Simulation summary

triclinic CsSbH2Br8 (P-1, no. 2) / r2SCAN+rVV10 / calculated least direct gap with spin-orbit coupling 1.28 eV
monoclinic BaSrCa2Te4 (P2/m, no. 10) / r2SCAN+rVV10 / calculated least direct gap with spin-orbit coupling 1.60 eV
hexagonal Li2Ca2BiSb (P-6m2, no. 187) / r2SCAN+rVV10 / calculated least direct gap with spin-orbit coupling 0.91 eV
trigonal PbAs4Te7 (P-3m1, no. 164) / r2SCAN+rVV10 / calculated least direct gap with spin-orbit coupling 0.23 eV
Ba3SnGe2O8 (P-3m1) / r²SCAN / calculated least direct gap with spin-orbit coupling 3.29 eV
Hf2TeS6 (C2/m) / r2SCAN+rVV10 / calculated least direct gap with spin-orbit coupling 1.54 eV
Sn3(P2O7)2 (P21/c) / r²SCAN / calculated least direct gap with spin-orbit coupling 4.10 eV
rhombohedral Ba2PbAs2O6 (R-3m, no. 166) / r²SCAN / calculated least direct gap with spin-orbit coupling 3.12 eV